First-principles data

freestanding ZrO2 membrane with (-111) faces and 6 cation layers, derived from the monoclinic P21/c polymorph, 2 H2O per face per 44 Å² cell, 1 Sr_Zr and 1 O vacancy, second-layer cation dopants
functional: r2SCAN on r2SCAN+rVV10 geometries
remark: the same calculation in r2SCAN+rVV10 missed its lab check
Sr segregation energy relative to the central layer of the film, negative for favorable segregation: -0.181 eV per Sr